compound; symmetry; system; theory; remark; result
monoclinic ZrO2; P21/c; Se on O's site, charge 0, on the O site with 3 Zr at 2.05 to 2.16 Å; r²SCAN; -; "Bader charge of Zr (mean over 2 atoms 2.5 Å from the defect's centre) 2.52 e; Bader charge of Zr (one atom 2.7 Å from the defect's centre) 2.57 e; Bader charge of O (one atom 2.7 Å from the defect's centre) -1.30 e; Bader charge of O (one atom 2.8 Å from the defect's centre, the lower in value of 2 sorts there) -1.36 e; Bader charge of O (one atom 2.8 Å from the defect's centre, the higher in value of 2 sorts there) -1.30 e; Bader charge of O (mean over 3 atoms 2.9 Å from the defect's centre) -1.34 e"
α-cristobalite SiO2(101) surface with 4.9 single silanol groups per nm²; -; "Zr atom (in C9H17N2O3Zr; bonded to 2 N and 5 C, and to O of the surface) of the adsorbed product of the step O-Zr(C5H5)(NMe2)2* + O3 → O-Zr(C5H5)(NMe2)(NMeCH2-OOOH)* (earlier: ZrCp(NMe2)3 binds at O-H and loses NMe2 as HNMe2), coverage 0.61 × 10¹⁴ cm⁻²"; r2SCAN on r2SCAN+rVV10 geometries; the product may have lower forms; "Bader charge of Zr (ground state) 2.36 e; Bader charge of Zr (with the core hole, counting its charge) 2.25 e; adsorbate's gain of Bader electrons with the core hole (which overstates the charge transfer) 0.21"